Calculated properties

At the PBEsol on HSE06 geometries level, the Ti_{Hf}–Zr_{Hf} center in polar orthorhombic HfO2 [No. 29] (charge -2, spin 1, about C1 symmetry, nucleus: Hf with 7 O at 2.06 to 2.28 Å, 3.51 Å from the atom with the most spin) (remark: the electron may be partly the host's own) shows a net spin on the atom (in its Voronoi cell) of 0.007 electrons.
At the r²SCAN on HSE06 geometries level, F on O's site next to Zr on Y's site in cubic Y2O3 [Ia-3] (charge +1, spin 1/2, on the Y site with 6 O at a mean 2.28 Å, about C1 symmetry, nucleus: F with 3 Y at 2.29 to 2.42 Å, part of the defect, 2.81 Å from the atom with the most spin) shows a net spin on the atom (in its Voronoi cell) of 0.021 electrons.
At the r²SCAN on HSE06 geometries level, the Al_{Si}–B_{C} center in 4H-SiC [No. 186] (4H polytype, charge +1, spin 1/2, on the hexagonal site of Si and the quasi-cubic site of C, about Cs symmetry, nucleus: Si with 3 C at 1.86 to 1.90 Å and 1 B at 1.96 Å, 1.96 Å from the atom with the most spin, mean of 2 alike) (remark: this charge is never the stable one; probably depends on the cell's size; a mean over unlike nuclei or directions) shows a net spin on the atom (in its Voronoi cell) of 0.023 electrons.
According to r²SCAN on HSE06 geometries, S on O's site in rutile SnO2 [P42/mnm] (charge +1, spin 1/2, about C2v symmetry, nucleus: Sn with 6 O at 2.04 to 2.08 Å, 4.85 Å from the atom with the most spin, mean of 4 alike) (remark: this charge is never the stable one) has a net spin on the atom (in its Voronoi cell) of 0.000 electrons.